Computed values

Q: What does HSE06-D3(BJ)//r2SCAN+rVV10 give for the reaction Al(py)* + 3 F* → Al vacancy + AlF3(py)(g) (py = pyridine) at a top Al atom (originally bonded to 5 F) on α-AlF3(01-12) at its fivefold site (1.92 nm² cell) (remark: not checked against measurements)?
A: The energy cost of releasing the etch product from the surface into the gas phase is 5.43 eV.

Task: estimate the HSE06-D3(BJ)//r2SCAN+rVV10 result for the reaction Hf(OiPr)* + 3 Cl* → Hf vacancy + HfCl3(OiPr)(g) at a top Hf atom (originally bonded to 4 O and 3 Cl) on Cl-terminated (-111) surface of monoclinic HfO<sub>2</sub> with 9.2 Cl atoms per nm² (A = 1.31 nm² per surface cell) (remark: not checked against measurements; a state may be metastable; includes the strain of a crowded layer; may include a rearrangement of the surface).
Answer: energy cost of releasing the etch product from the surface into the gas phase 2.14 eV